r2SCAN run on CaSn₂O₅ in P-1 finished: square root of the a-axis mean-square displacement of O at 298 K = 0.085 Å, rms displacement of O along the b axis at 298 K = 0.097 Å, √⟨u_c²⟩ of O at 298 K = 0.091 Å
r2SCAN+U run on Ba₂Cu₂FeO₆ in R-3m (remark: has imaginary modes; without LO-TO splitting) finished: highest optical phonon frequency at Γ = 651 cm^-1